compound	symmetry	method	result
V<sub>3</sub>TiS<sub>8</sub>	P6<sub>3</sub>mc	r2SCAN	density of states at the Fermi energy 0.18 per eV per atom
Al<sub>3</sub>Ga<sub>2</sub>Mg<sub>2</sub>	C2/m	r2SCAN	average Bader charge of Mg 1.56 e; average Bader charge of Ga -1.82 e; average Bader charge of Al 0.17 e